DFT results

Within DFT (r2SCAN), intermetallic V4Mo2Ru3 (P-3m1) is found to have an avg. Bader vol. (V) of 9.8 Å^3, an avg. Bader vol. (Mo) of 15.9 Å^3 and an avg. Bader vol. (Ru) of 17.8 Å^3. Within DFT (r2SCAN), intermetallic Mg8RhAg2 (Immm) is found to have an energy width ΔE of the hyperbolic window of 0.00 eV and a mean interband ε″ (800–2500 nm) of 42. Within DFT (r2SCAN), gold indium antimonide (Au14InSb) (Amm2) is found to have an E_f of 0.02 eV per atom. Sr2CdO2Br2 (C2/m) was studied in DFT (r2SCAN), where its E_f equals -2.29 eV per atom. Cs2TeS4 (C2/m) was studied in hybrid DFT (HSE06), where its calculated smallest direct gap equals 2.43 eV, its bandgap calculated with spin–orbit coupling (SOC) equals 2.16 eV and its calculated lowest direct bandgap including spin-orbit interaction equals 2.40 eV. intermetallic V5Cr4Zn (P4/mmm) was studied in DFT (r2SCAN), where its D(EF) equals 0.83 per eV per atom. intermetallic Ni5ZnAl4 (P4/mmm) was studied in DFT (r2SCAN), where its volume-specific absorption cross-section σ_abs/V of a small sphere in H₂O (400–700 nm) equals 23 μm²/μm³ and its volume-specific absorption cross-section σ_abs/V of a small sphere in H₂O (700–1350 nm) equals 7.6 μm²/μm³. Within r2SCAN+rVV10, TaNb2Te4Se2 (P3m1) is found to have an occupied Te 5p band center relative to the Fermi level of -2.67 eV, a number of electrons in occupied 4p states per Se atom of 4.4 and an occupied Se 4p band center relative to the Fermi level of -3.26 eV. indium chromium fluoride (In2Cr3F8) (P-1) was studied in r2SCAN+U+rVV10, where its elastic constant C24 equals 2.5 GPa, its elastic constant C25 equals 2.5 GPa, its elastic constant C26 equals 5.7 GPa, its elastic constant C34 equals 0.7 GPa, its elastic constant C35 equals 1.4 GPa and its elastic constant C36 equals 0.8 GPa. LiAcNI (R3m) was studied in hybrid DFT (HSE06), where its calculated bandgap equals 2.46 eV. Within r2SCAN+U, iron indium gallium oxide (FeInGaO4) (Imma) is found to have an average Bader charge of Fe of 1.46 e, an average Bader charge of In of 1.96 e, an average Bader charge of Ga of 1.92 e and an average Bader charge of O of -1.33 e. potassium dysprosium protactinium sulfide (K2Dy2PaS6) (C2/m) was studied in r2SCAN+rVV10, where its volume equals 28.0 Å³ per atom.